Calculated properties

hydrogen interstitial (H_i) in amorphous In-Zn oxide with In:Zn = 2:1, in charge state -1, bonded as H–O(In)2 with O–In distances 2.13, 2.22 Å, next O 1.71 Å from H / r2SCAN (remark: a learned potential made the glass; this method's wavenumbers just missed their lab check) / O-H stretching vibration wavenumber without anharmonic correction: 3183 cm⁻¹ / O–H distance: 0.991 angstrom / Bader charge of the hydrogen atom: 0.61 e
OH-terminated amorphous Al2O3 (7.2 OH nm⁻²), reaction [C5H7O2]* + Ru(EtCp)2 → EtCp* + [C5H7O2]Ru(EtCp)* (Ru(EtCp)2 = bis(ethylcyclopentadienyl)ruthenium) at a full inhibitor layer of acetylacetone (enol) (bound by Hacac + OH* → C5H7O2* + H2O; 3.6 per nm²), less one molecule per cell,, at a gas pressure of 10 Pa, in a 1.11 nm² simulation cell / transition-state theory on HSE06-D3(BJ)//r2SCAN+rVV10 (remark: not checked against measurements; from a constrained structure, not a true saddle; one patch of a glass that a learned potential made; the slab has a lower form; with estimated vibrations) / log k (base 10, k in s⁻¹) for the surface reaction from the adsorbed state at 250 °C: -50.1
180° ferroelectric domain wall lying in the (31-40) plane of wurtzite ZnSe, IDB*-type boundary kinked every 3½ cells, advancing by displacement of its kinks, biaxially strained by +3% in the plane normal to the polar axis / r2SCAN+rVV10 (remark: not checked against measurements; small changes of the gap are unreliable) / theoretical energy band gap (of a single domain, on the supercell's k-mesh): 1.7 eV / theoretical energy band gap (with the walls, on the supercell's k-mesh): 1.7 eV / VBM energy measured from the VBM of a single domain: 0.03 eV / conduction-band edge shift relative to a single domain: 0.01 eV
Ga2O3 in the amorphous state, O atom (bonded to 3 Ga; 3.83 Å from the defect) at interstitial H (charge +1; as a hydroxyl; nearest metals Ga at 2.5 Å, Ga at 2.6 Å, Ga at 2.9 Å, Ga at 3.0 Å and Ga at 3.3 Å) / HSE06 on r2SCAN geometries (remark: such values missed their lab check; a learned potential made the glass) / ¹⁷O C_Q: 4.40 MHz